Simulation summary

R3m InGaZnO4 with 25% of the In atoms replaced by Ta (3.1×10²¹ cm⁻³), host crystal with unmixed Ga and Zn layers at its undoped r2SCAN lattice constants, regularly spaced neutral dopants, without spin-orbit effects by LAK on r2SCAN geometries (remark: not checked against measurements) -> mean energy of the minority-spin Ta d level in the conduction band (above the valence band edge) 4.95 eV, bottom of the minority-spin Ta d level in the conduction band (above the valence band edge) 4.12 eV, top of the minority-spin Ta d level in the conduction band (above the valence band edge) 6.07 eV, filling of the minority-spin Ta d level in the conduction band 0.0 %, share on Ta of the minority-spin Ta d level in the conduction band 53 %